Simulation summary

| formula | system | functional | remark | result |
|---|---|---|---|---|
| Si dangling bond (three Si back bonds) near the interface of HfO2/SiO2/Si(001) | top interface SiO2/Si(001), no. 1, 0.6 Å on the Si side | TASK | one site in one model; shallow levels aren't counted | stable charge with the Fermi level at the VBM of Si 0.00 e; stable charge with the Fermi level at the CBM of Si -1 e |
| methylated amorphous SiO2 (a model of SiOCH), with 2.8 Si-CH3 and 1.4 OH per nm² | reaction C3H9Si* + H2 → C3H10Si + H* at a full inhibitor layer of (diethylamino)trimethylsilane (bound by SiMe3(NEt2) + H* → SiC3H9* + C4H11N; 0.7 per nm²), 1.45 nm² cell, gas at 10 Pa | transition-state theory on optB88-vdW//r2SCAN+rVV10 | r2SCAN+rVV10 missed its lab check on layers' densities and losses; one patch of a glass that a learned potential made; the slab may have a lower form | log10 of the net rate per site in s⁻¹, ignoring competing reactions (150 °C) -27.8; log10 of the net rate per site in s⁻¹, ignoring competing reactions (250 °C) -22.0; log10 of the net rate per site in s⁻¹, ignoring competing reactions (350 °C) -18.0; log10 of the net rate per site in s⁻¹, ignoring competing reactions (450 °C) -15.1 |
| single gas-phase pair of neutral Na and Pd atoms | b = 0 trajectory on the lowest electronic state found, as a function of relative translational energy | scalar-relativistic MP2 | not checked against measurements | distance of closest approach (at 3000 eV) 0.3294 Å |
| bare Ru(0001) versus amorphous SiO2 with 4.1 F per nm² | initial uptake of tricarbonyl(trimethylenemethane)ruthenium after the inhibitor (dimethylamino)trimethylsilane (100 Pa; a layer with a one-molecule gap in each cell wherever it stays), p_precursor = 10 Pa | transition-state theory on rev-vdW-DF2//r2SCAN+rVV10 (no better than guessing on published processes) | this method missed its lab check on sticking probabilities; first steps on ideal surfaces, not a film's selectivity; one patch of a glass that a learned potential made; the slab has a lower form; this approach missed its lab check on selectivity; uptake on Ru(0001) may be too high; uptake on fluorinated SiO2 is rough | log10 of the uptake rate on Ru(0001) over that on fluorinated SiO2 (150 °C) 22.4; log10 of the uptake rate on Ru(0001) over that on fluorinated SiO2 (250 °C) 18.8; log10 of the uptake rate on Ru(0001) over that on fluorinated SiO2 (350 °C) 16.3 |
| dissociative attachment of a free electron to PtF3 (gas phase, products PtF2⁻ and F) | - | PBE0-D3(BJ)//ωB97X-D3(BJ) | not checked against measurements | thermochemical threshold energy at 0 K -0.81 eV |
| gas-phase ion-pair formation e⁻ + Ni(dmap) → Ni⁻ + dmap⁺ (rearranged) + e⁻ | dmap: 1-dimethylamino-2-propoxo | ωB97M-V//ωB97X-D3(BJ) | not checked against measurements; the double hybrid and the other functionals disagree | thermochemical threshold energy at 0 K 7.46 eV |
| gas-phase ion-pair dissociation e⁻ + MoOCl4 → MoCl4⁺ + O⁻ + e⁻ | - | B2GP-PLYP-D3(BJ)//ωB97X-D3(BJ) | not checked against measurements | thermochemical threshold energy at 0 K 12.30 eV |
| substitutional As on the Si site at the coherent C54 TiSi2(001)/O-terminated α-quartz SiO2(0001) interface | one solute atom per 0.59 nm², matched at 1:1 surface cells, rotated by 0.1°, SiO2 strained by -2.9% and -3.4%, with a the shortest axis and c the longest | r2SCAN | not checked against measurements; an idealized interface, with no sites tried inside the SiO2 | segregation energy from a substitutional site in bulk TiSi2 (negative if bound) (most stable site) -0.48 eV |